gaseous GeFCl2, name: dichlorofluorogermyl radical
functional: ωB97M-V without VV10//ωB97X-D3(BJ)
remark: not checked against measurements
mean electronic polarisability at zero frequency: 8.90 Å3

gaseous CCl, name: chloromethylidyne radical
functional: ωB97M-V without VV10//ωB97X-D3(BJ)
remark: not checked against measurements
mean electronic polarisability at zero frequency: 3.99 Å3

gaseous Mo(NtBu)2Cl2, name: bis(tert-butylimido)dichloromolybdenum
functional: ωB97M-V without VV10//ωB97X-D3(BJ)
remark: not checked against measurements
mean electronic polarisability at zero frequency: 28.4 Å3

gaseous GaCl3(PMe3), name: trichloro(trimethylphosphine)gallium
functional: ωB97M-V without VV10//ωB97X-D3(BJ)
remark: not checked against measurements
mean electronic polarisability at zero frequency: 19.8 Å3